DFT results

Compound, System, Method, Remark, Electronic free energy relative to AbA BaB stacking with 3×10¹³ electrons per cm² [meV per unit cell]
60°-aligned WSe2 (bottom)/MoSe2 (top) heterobilayer with stacking order AbA-CbC, "stacking written from the bottom layer up, anion sites capitalized, lattice mismatch fully accommodated by strain, field-effect doping with two symmetric gates, 300 K electronic temperature, no relaxation upon doping", rev-vdW-DF2, not checked against measurements, 25.95